{"compound": "bare TiN(100) versus amorphous SiO2 with 4.1 OH per nm²", "system": "initial uptake of bis(tert-butylimido)bis(dimethylamido)molybdenum after the inhibitor acetylacetone (enol) (100 Pa; a full layer wherever it stays), precursor at 10 Pa", "method": "transition-state theory on rev-vdW-DF2//r2SCAN+rVV10 (no better than guessing on published processes)", "remark": "this method missed its lab check on sticking probabilities; first steps on ideal surfaces, not a film's selectivity; one patch of a glass that a learned potential made; the slab has a lower form; this approach missed its lab check on selectivity; uptake on SiO2 may be too high; uptake on TiN(100) may be too low", "log10 of the uptake rate on TiN(100) over that on SiO2 (150 °C)": -55.6, "log10 of the uptake rate on TiN(100) over that on SiO2 (250 °C)": -47.1, "log10 of the uptake rate on TiN(100) over that on SiO2 (350 °C)": -41.3}